Al1 Ir1 Mo1, (001)-oriented slab, approximately 11 Å in thickness, {10-10}-oriented in the parent hexagonal frame, germanium in place of the outermost aluminum by HISS → calculated E_gap 0.00 eV
(110)-oriented Al3 Co1 Cu2 Hf2 Zr1 surface (No. 38), 3.7 Å thick layer by r²SCAN+rVV10 → EA 3.97 eV
Ba8Pd4TeS3 (C2/m) by HSE → formation energy -1.35 eV per atom
(100)-oriented In1 O4 Ta1 surface (No. 65), 10.1 Å thick layer by HISS (remark: doubtful: it includes the strain energy of another functional's geometry) → E_surf 2.65 J m⁻²
beta-Sr2SiO4 (P21/c), Nb substituting for Si, 1 in 4 by AM05 → net spin magnetic moment per cell 0.999 Bohr magnetons, maximum local spin moment 0.521 Bohr magnetons
(100)-oriented Ag5 Au1 Zn6 surface (No. 12), 20.3 Å thick layer by HSE → calculated E_gap 0.00 eV
Ba3In3Ga2 (P63/mmc) by r²SCAN+SOC → N(E) within ~0.4 eV of E_F 0.476 states/eV per atom
(001)-oriented O6 Ta1 Ti2 surface (No. 136), 17.9 Å thick layer by r²SCAN → IP 3.83 eV
Nb1 S6 V2 (No. 8) by HSE06+D3(BJ) → maximum local spin moment 1.217 Bohr magnetons
Ge1 Si9 W5 (No. 107) by LAK → N(E) within ~0.4 eV of E_F 0.098 states/eV per atom
Pb4SnS2Se3 (R3m), Bi substituting for Se (site 3 of 3), 1 in 12 by r²SCAN → substitution energy E_sub 2.06 eV
C1 O3 Tl2 (No. 12), neutral O vacancy (VO) (site 2 of 2), 36-atom simulation cell by DD-r²SCANH → calculated width of the largest electronic gap close to E_F 3.001 eV, calculated energy of the lowest unoccupied state relative to the highest occupied state 3.001 eV
Ga1 Ir2 Ta1, (100)-oriented slab, ~8 Å thick ({110} of the parent tetragonal lattice), outermost Ga replaced by In by GGA-PBEsol → average nearest-neighbor distance 2.686 Å, out-of-plane distance between the outermost atoms 7.072 Å, shortest interatomic distance between a substituted site and the remainder of the film 2.865 Å
B16 Ca1 Mg3 (No. 6) by MACE-MPA-0 (machine-learned potential) → shear sound speed (polycrystalline) 5.920 km s⁻¹, Debye temperature from elastic constants 939.0 K
(101̄0)-oriented B2 Pt3 surface (No. 167), 6.8 Å thick layer by GGA-PBEsol → electron work function 5.38 eV
As1 Ga6 N5 (No. 8), neutral N vacancy (VN) (site 4 of 5), 24-atom simulation cell by r²SCAN → N(E) within ~0.4 eV of E_F 0.160 states/eV per atom